Computed values

When an Y–Si defect pair (Y_Hf–Si_Hf) in monoclinic hafnia [P21/c] is calculated with r²SCAN, the binding energy of the complex for (Si_Hf–Y_Hf)^0 from Si_Hf^+1 + Y_Hf^-1 (positive if bound) is 0.72 eV and the binding energy of the complex for (Si_Hf–Y_Hf)^-1 from Si_Hf^0 + Y_Hf^-1 (positive if bound) is 0.42 eV.